At the AM05 level, substitutional H on the O site (HO) (next to 2 Zr) in monoclinic Pb$_{2}$ZrTiO$_{6}$ [Cm] (on 1 of 18 sublattice sites) (remark: doubtful) shows a net spin moment of the cell of 0.460 μB and a largest spin moment on one atom of 0.214 μB.
According to TM, a neutral O vacancy defect (VO) (3-fold site) in β-LiFePO$_{4}$ (periodic cell with 28 atoms) has a net spin moment of the cell of 0.000 μB and a largest spin moment on one atom of 0.026 μB.
According to PBEsol+D3(BJ), a neutral N interstitial ($\mathrm{N_{i}}$) in zinc-blende GaN (periodic cell with 32 atoms) has a net spin moment of the cell of 1.049 μB and a largest spin moment on one atom of 0.399 μB.
At the r2SCAN level, a neutral Mg vacancy defect (VMg) (site 3 of 3) in monoclinic SrMg$_{3}$SnN$_{4}$ [Cm] (periodic cell with 27 atoms) shows a net spin moment of the cell of 2 μB and a largest spin moment on one atom of 0.542 μB.
At the mBEEF level, substitutional Te on the S site (TeS) (next to 1 Ag, 2 Cr and 1 Ti) in orthorhombic AgCrTiS$_{4}$ [I2$_{1}$2$_{1}$2$_{1}$] (on 1 of 16 sublattice sites) shows a net spin moment of the cell of 12 μB and a largest spin moment on one atom of 3.022 μB.
According to PBEsol, a neutral Mg vacancy defect (VMg) in orthorhombic CaMg$_{2}$MnSe$_{4}$ [Fmmm] (periodic cell with 32 atoms) has a net spin moment of the cell of 1.997 μB and a largest spin moment on one atom of 4.142 μB.
According to vdW-DF-C09, nickel on the copper site (site 2 of 2) in kesterite copper zinc germanium sulfide [I-4, #82] (Ni doping level: 25%) has a net spin moment of the cell of 1 μB and a largest spin moment on one atom of 0.733 μB.
At the DD-r2SCANH level, a neutral O vacancy defect (VO) (site 6 of 6) in triclinic RbMnO$_{2}$ [P-1] (periodic cell with 24 atoms) (remark: not the ground state; doubtful: a missing or small moment may come from starting with too little spin, or none) shows a net spin moment of the cell of 24 μB and a largest spin moment on one atom of 4.074 μB.
According to PBEsol, a neutral Cu vacancy defect (VCu) in orthorhombic KThCuS$_{3}$ [Cmcm] (periodic cell with 36 atoms) (remark: doubtful: the moment doesn't fit the electron count, so bands are partly filled on this k-mesh) has a net spin moment of the cell of 0.677 μB and a largest spin moment on one atom of 0.087 μB.
According to WC, Sr substituting for Zr in Ruddlesden-Popper Ba2ZrO4 [I4/mmm] (1 in 5) has a net spin moment of the cell of 2 μB and a largest spin moment on one atom of 0.375 μB.
At the r2SCAN+D3(BJ) level, a neutral P vacancy defect (VP) (site 2 of 2) in orthorhombic Rb$_{2}$P$_{3}$ [Fmmm] (periodic cell with 30 atoms) shows a net spin moment of the cell of 1 μB and a largest spin moment on one atom of 0.199 μB.
At the PBEsol level, a neutral Mg-on-Cl antisite defect (MgCl) (next to 2 Mg and 1 Mn) in a sheet of Mg$_{2}$MnCl$_{6}$ (periodic cell with 27 atoms) shows a net spin moment of the cell of 14 μB and a largest spin moment on one atom of 4.389 μB.
According to LDA, a neutral Br-on-S antisite defect (BrS) in tetragonal Cs$_{2}$NbSBr$_{5}$ [I4mm] (periodic cell with 36 atoms) has a net spin moment of the cell of 0.940 μB and a largest spin moment on one atom of 0.639 μB.
According to r2SCAN, substitutional Co on the Sn site (CoSn) in rock-salt SnSe [Fm-3m] (6.25% Co doping) (remark: doubtful) has a net spin moment of the cell of 3 μB.
According to r2SCAN, a neutral Si vacancy (site 1 of 2) in In2SiO5 [P-1] (32-atom cell) has a net spin moment of the cell of 4 μB and a largest spin moment on one atom of 0.950 μB.
At the PBEsol level, N substituting for O (site 1 of 2) in NaBaBO3 [C2/m] (1 in 24) shows a net spin moment of the cell of 1 μB and a largest spin moment on one atom of 0.443 μB.
At the r2SCAN+D3(BJ) level, substitutional H on the O site ($\mathrm{H_{O}}$) (site 2 of 2) in tetragonal YBiV$_{2}$O$_{8}$ [I-4m2] (12.5% H doping) shows a net spin moment of the cell of 1 μB.
According to optB88-vdW, Cs substituting for Ba (6-fold site) in Ba2TiO4 [P21/c] (1 in 8) has a net spin moment of the cell of 1 μB and a largest spin moment on one atom of 0.374 μB.
According to r2SCAN, substitutional Lu on the Mg site (LuMg) in ilmenite MgTiO$_{3}$ (on 1 of 8 sublattice sites) has a net spin moment of the cell of 1 μB and a largest spin moment on one atom of 0.393 μB.
According to r2SCAN+rVV10, substitutional Bi on the Sn site (BiSn) in suredaite (PbSnS$_{3}$) (on 1 of 8 sublattice sites) (remark: doubtful) has a net spin moment of the cell of 0.923 μB.
At the PBEsol level, substitutional Pb on the Y site (PbY) (site 2 of 2) in rhombohedral Gd$_{3}$YO$_{6}$ [R-3] (on 1 of 4 sublattice sites) (remark: doubtful) shows a net spin moment of the cell of 83 μB.
According to PBEsol, a neutral At vacancy (next to 1 Mg and 2 Sn) in a sheet of MgSnAt4 (36-atom cell) has a net spin moment of the cell of 1 μB and a largest spin moment on one atom of 0.213 μB.
At the SCAN+rVV10 level, a neutral Mn-on-Cr antisite defect (MnCr) in a sheet of MnCr$_{2}$O$_{8}$ (periodic cell with 33 atoms) shows a net spin moment of the cell of 10 μB and a largest spin moment on one atom of 2.703 μB.
According to r2SCAN, a neutral Au vacancy in Rb4AuBr3 [Cmmm] (32-atom cell) has a net spin moment of the cell of 1 μB and a largest spin moment on one atom of 0.021 μB.